formula  space group  case  functional  result  lab value
α-quartz SiO2  -  Au substituting for Si, 8.33% Au  HSEsol  computed widest gap near the Fermi level 2.805 eV; computed gap between filled and empty levels 1.081 eV; net spin moment of the cell 1 μB; largest spin moment on one atom 0.291 μB  undoped SiO2 (quartz, P3121): band gap 9.0 eV (approximate)
BaSrYTaO6  I-4  -  PBEsol  volume 14.4 Å³/atom  -
K2NaNbSe4  I-42m  -  PET-MAD-S 1.6 (machine-learned potential)  bulk modulus 18 GPa  -
RhPd3As8  R-3  -  PBEsol  elastic constant C33 180.0 GPa; elastic constant C44 59.50 GPa; Poisson's ratio (Hill average) 0.344; longitudinal speed of sound in a polycrystal 4.975 km/s; transverse speed of sound in a polycrystal 2.424 km/s; elastic Debye temperature 311.3 K  -